Calculated properties

Formula; Space group; Theory; net magnetic moment μ [Bohr magnetons per atom]
CsNbCl6; R-3; r2SCAN+rVV10; 0.00